Calculated properties

We ran r2SCAN+SOC on NaLi2AcP2 in P-3m1 and found that its formation energy is -1.07 eV/atom. When lanthanum chromate(V) in #14 is calculated with HSE06, the formation energy is -2.58 eV/atom. When ordered Hf0.25Zr0.75Se3 in #8 is calculated with r2SCAN+rVV10, the formation energy is -1.23 eV/atom. When Co7RhZn4B4 (cobalt rhodium zinc boride) in #1 is calculated with HSE06 (remark: doubtful: it includes the strain energy of another functional's geometry), the formation energy is 0.07 eV/atom. When V5Ru6Zn in Cmmm is calculated with r2SCAN+SOC, the formation energy is -0.34 eV/atom. When KAg3Te2 in C2/m is calculated with PBEsol, the formation energy is -0.35 eV/atom. When CaZn2AlSi (calcium zinc aluminum silicide) in #119 is calculated with r2SCAN+rVV10, the formation energy is -0.30 eV/atom. When In2AlAs3 (indium aluminum arsenide) in #5 is calculated with SOGGA (remark: doubtful: it includes the strain energy of another functional's geometry), the formation energy is -0.21 eV/atom. We ran PET-OMat-S (machine-learned potential) on Cu2Cd3HgGa2Se8 in #5 and found that its formation energy is -0.47 eV/atom. We ran r²SCAN on Cs2CaZn2Se2S2 in #12 and found that its formation energy is -1.44 eV/atom. When SrHfP2 in R3m is calculated with LDA (remark: doubtful: it includes the strain energy of another functional's geometry), the formation energy is -1.22 eV/atom. When Ta3WSe8 in Cm is calculated with r2SCAN+D3(BJ), the formation energy is -0.85 eV/atom. When Ta2NbVO10 (tantalum niobium vanadium oxide) in #115 is calculated with TPSS, the formation energy is -2.62 eV/atom. We ran r²SCAN on Pt12AlGa3 in P-42m and found that its formation energy is -0.54 eV/atom. We ran PBEsol on CaAgGe2 in P21/m and found that its formation energy is -0.40 eV/atom. We ran r2SCAN+rVV10 on Ca2MnI6 (calcium manganese iodide) in #148 and found that its formation energy is -1.77 eV/atom.